hexagonal tantalum nitride (TaN) (P-6m2), cleavage along a (10-10) plane doped with V at Ta sites, WC-type, 1/4 V per primitive surface cell (2.95 per nm²), neutral, cleavage plane between layers spaced 1.70 Å, one side N-terminated, the other Ta-terminated
functional: r2SCAN
remark: not checked against measurements; r2SCAN probably overstates the clean faces' magnetism
change in the rigid work of separation per V atom (from the pure crystal's): -0.89 eV
peak traction (in rigid separation): 58.9 GPa
relative change in the peak traction (from the pure crystal's): -6.4 %